Simulation summary

Compound  Case  Method  Remark  Average Cl–Ga ICOHP of added Cl bonded to 1 Ga [eV]  Average Cl–Ga ICOBI of added Cl atoms coordinated to 1 Ga
GaN(0001) having three Ga–OH and one Ga–H2O per four top-layer Ga atoms, with 5.7 Ga–OH per nm² then converted to Ga–Cl  1.05 nm² surface cell  r2SCAN+rVV10  a rebuilt layer, which a real surface needn't reach; from a provisional projection; the polar slab has an unscreened field; the starting surface has a lower form  -6.77  0.85
a-InGaZnO4 with surface OH (rearranged structure) after OH → Cl exchange at 3.4 sites/nm²  1.16 nm² surface cell  r2SCAN+rVV10  a rebuilt layer, which a real surface needn't reach; from a provisional projection; one patch of a glass that a learned potential made  -7.19  0.90